compound & space group & case & functional & result \\
\hline
Ge$_2$Po$_2$STe & Pm & 1:1 superlattice & DFT-LDA & density of states within about 0.4 eV of the Fermi level 0.324 states/eV per atom \\
InNi$_2$Pr & Pmma & - & MS-PBEl & density of states within about 0.4 eV of the Fermi level 1.223 states/eV per atom; spin polarisation near the Fermi level 55.94 %; largest spin moment on one atom 1.978 μB \\
AlNi$_2$Si$_2$ & P-3m1 & - & GGA-PBEsol & density of states within about 0.4 eV of the Fermi level 0.300 states/eV per atom \\
Al$_2$CuRu$_2$ & P2/c & 2:2 superlattice & GGA-PBEsol & density of states within about 0.4 eV of the Fermi level 0.659 states/eV per atom \\
IrMo$_3$ & Pm-3n & - & optB88-vdW & density of states within about 0.4 eV of the Fermi level 1.110 states/eV per atom \\
Ni$_4$TaZn & F-43m & - & HSE06 hybrid DFT & density of states within about 0.4 eV of the Fermi level 0.547 states/eV per atom \\
Al$_2$InSb$_4$Sc & P3m1 & 1:1 superlattice & GGA-PBEsol & density of states within about 0.4 eV of the Fermi level 0.377 states/eV per atom \\
CuNi$_5$Sb$_2$ & R-3m & - & DFT-LDA & density of states within about 0.4 eV of the Fermi level 0.633 states/eV per atom \\
CoFeIr$_4$Mo$_2$ & Pmmm & 1:1 superlattice & optPBE-vdW & density of states within about 0.4 eV of the Fermi level 0.951 states/eV per atom \\
Co$_2$GeIr$_2$Si & P4mm & 1:1 superlattice & WC & density of states within about 0.4 eV of the Fermi level 1.097 states/eV per atom; spin polarisation near the Fermi level -20.83 %; largest spin moment on one atom 0.707 μB \\
Hf3Zr3CN & P312 & 2 + 2 superlattice & r2SCAN meta-GGA & density of states within about 0.4 eV of the Fermi level 0.670 states/eV per atom \\
CoFeNiPt & Pm & 2:2 superlattice & GGA-PBEsol & density of states within about 0.4 eV of the Fermi level 0.902 states/eV per atom; spin polarisation near the Fermi level -39.70 %; largest spin moment on one atom 2.910 μB \\
AuNiPtZn & P4/mmm & 2:2 superlattice & v2-sregTM & density of states within about 0.4 eV of the Fermi level 0.672 states/eV per atom; spin polarisation near the Fermi level -30.14 %; largest spin moment on one atom 0.753 μB \\
Y2Hf4C3N3 & P2/c & 2 + 2 superlattice & r²SCAN-L & density of states within about 0.4 eV of the Fermi level 0.136 states/eV per atom \\
Co$_2$CuMo$_4$Ni & Pmm2 & 1:1 superlattice & DFT-LDA & density of states within about 0.4 eV of the Fermi level 0.856 states/eV per atom \\
Al$_3$Ru$_2$ & I4/mmm & - & DFT-LDA & density of states within about 0.4 eV of the Fermi level 0.350 states/eV per atom \\
CoGaMnTi & F-43m & - & optB88-vdW & density of states within about 0.4 eV of the Fermi level 1.002 states/eV per atom; spin polarisation near the Fermi level -61.71 %; largest spin moment on one atom 0.898 μB \\
CrFeIr2 & Pmm2 & 1 + 1 superlattice & GGA-PBEsol & density of states within about 0.4 eV of the Fermi level 0.938 states/eV per atom \\
A15 V3Pd & Pm-3n & - & GAM & density of states within about 0.4 eV of the Fermi level 1.450 states/eV per atom \\
A15 vanadium-gallium & Pm-3n & - & r²SCAN-L & density of states within about 0.4 eV of the Fermi level 1.450 states/eV per atom \\
CrMnReTa$_4$W & Pmm2 & 1:1 superlattice & HISS+SOC & density of states within about 0.4 eV of the Fermi level 0.387 states/eV per atom \\
CoMoNiW & P4/nmm & 1:1 superlattice & LDA (VWN) & density of states within about 0.4 eV of the Fermi level 0.899 states/eV per atom; largest spin moment on one atom 0.000 μB \\
L12 Co$_3$Ta & Pm-3m & - & BLYP & density of states within about 0.4 eV of the Fermi level 1.002 states/eV per atom \\
Ir$_3$Nb$_2$Ru$_3$ & P-3m1 & 2:2 superlattice & r2SCAN meta-GGA & density of states within about 0.4 eV of the Fermi level 0.928 states/eV per atom \\